First-principles data

- monoclinic BiMnVO$_{5}$ in P2$_{1}$/c: r2SCAN+U density ρ 5.61 g/cc, ΔE vs. competing phases 5 meV per atom
- Heusler MgNi$_{2}$In in Fm$\bar{3}$m, (221) slab, no spin: PBEsol E$_{surf}$ 1.50 J m⁻²
- fresnoite-type Rb$_{2}$V$_{3}$O$_{8}$: r2SCAN+U energy lowering from the most stable collinear to a spiral spin structure 0.0 meV per magnetic atom, fraction of the spin-twist energy cost canceled by competing exchange interactions 100 %, canting angle from collinear alignment of the spin spiral's closest spins that rotate relative to each other 0.00 deg, spin-spiral twist rate q 0 ° per nm
- CuV6O15 in Cm: r2SCAN+U density ρ 3.83 g/cc, ΔE vs. competing phases 22 meV per atom, D(E$_{F}$) 0.10 per eV per atom
- monoclinic Li$_{2}$FeF$_{5}$ in C2/c: spin-polarised G0W0@HSE06 E(lowest unoccupied d) − E$_{CBM}$ (G₀W₀/HSE06) 0.00 eV
- orthorhombic Na$_{2}$NiO$_{2}$ in Cmc2$_{1}$: r2SCAN+U G 32 GPa, Young's modulus 84 GPa
- cubic Lu$_{2}$Sn$_{2}$O$_{7}$ in Fd$\bar{3}$m, gap: G0W0, wavelength: 589, thickness: 500: G0W0@r2SCAN calculated G0W0 band gap to which the spectrum is shifted 5.00 eV
- YScO3 in Pnma: r2SCAN G 89 GPa, Young's modulus 230 GPa